DFT results

TiNi2Ga contact to Ga2AsSb (001) | r2SCAN | interface energy: 0.89 J/m²